| Crystal | Case | Method | Remark | ε∞ (E ⊥ c) | Extraordinary component of the high-frequency dielectric tensor, E ∥ c |
|---|---|---|---|---|---|
| wurtzite ZnO doped with 8.33% Cd on the cation sites | (0001) film, -2% epitaxial strain, one Zn₄₄Cd₄O₄₈ SQS supercell | LDA | the same calculation in r2SCAN+rVV10 missed its lab check | 5.45 | 5.57 |